compound & space group & system & functional & remark & result \\
\hline
Sc$_2$Ga$_2$Al & P4/mbm, no. 127 & neutral Al vacancy, 30-atom cell & MS-B86bl & - & density of states within about 0.4 eV of the Fermi level 0.508 states/eV per atom \\
LaNiGa & P6$_3$/mmc, no. 194 & neutral Ga vacancy, 24-atom cell, from the pure elements & r2SCAN+rVV10 & - & defect formation energy 1.88 eV \\
SrGeTeO$_6$ & P312, no. 149 & (11-20) surface plane, 7.6 Å film & DFT-PBEsol & - & ionization potential 6.78 eV \\
LiLaPtSn & F-43m, no. 216 & Ir-for-Pt substitution, 1 in 8 & BLYP & doubtful: it includes the strain energy of another functional's geometry & substitution energy 1.04 eV \\
Pu$_2$Pd$_2$In & P4/mbm, no. 127 & - & hybrid DFT (HSE06) & not the ground state & theoretical band gap 0.00 eV \\
GaAlTe2 & P-6m2 & Si substituting for Ga, 1 in 8 & HSE06+D3(BJ) & doubtful: it includes the strain energy of another functional's geometry & substitution energy 1.91 eV \\
NiAg2Cu4 & R3m & (11-20) surface, 5.3 Å film & HSEsol & - & net moment 0.14 μB per atom \\
Cd$_4$HgZn$_3$Se$_8$ & P3m1, no. 156 & neutral Zn-on-Cd antisite defect (site 1 of 4), 48-atom cell & DFT (LDA) & - & theoretical gap between filled and empty levels 0.031 eV \\
Pt$_2$SnSb$_3$ & Pm, no. 6 & - & DFT (LDA) & - & density of states within about 0.4 eV of the Fermi level 0.293 states/eV per atom \\
Sn$_2$Ge$_5$C & Pm, no. 6 & neutral Ge vacancy (site 4 of 5), 32-atom cell, from the pure elements & vdW-DF2 & doubtful: it includes the strain energy of another functional's geometry & defect formation energy -1.31 eV \\
BaCu$_2$Si & R-3m, no. 166 & neutral Cu vacancy, 32-atom cell, from the pure elements & DFT-PBEsol & - & defect formation energy 0.65 eV \\
Pd$_8$InAl$_2$ & C2/m, no. 12 & (100) surface plane, 12.9 Å film & r2SCAN+D3(BJ) & - & density of states within about 0.2 eV of the Fermi level 0.395 states/eV per atom \\
ThCr2Si2-type BaRu$_2$As$_2$ & I4/mmm, no. 139 & (101) surface plane, 11.8 Å film & DFT-PBEsol & - & density of states within about 0.2 eV of the Fermi level 0.671 states/eV per atom \\
Ta$_4$TiPt$_3$ & Cmmm, no. 65 & - & MACE-MPA-0 (machine-learned potential) & doubtful: it relaxed to a cell whose proportions differ from the given one's by over 8% & energy of formation -0.52 eV per atom \\
high-pressure clinoenstatite (MgSiO3) & C2/c & Ge substituting for Si, 1 in 12 & DFT (LDA) & doubtful: it includes the strain energy of another functional's geometry & substitution energy 3.74 eV \\
TiSi$_7$C$_8$ & Cm, no. 8 & neutral Si vacancy (site 2 of 7), 32-atom cell & MVS & doubtful: the cell, or its vacuum, may be too small for this result & theoretical widest gap near the Fermi level 1.394 eV; theoretical gap between filled and empty levels 1.394 eV \\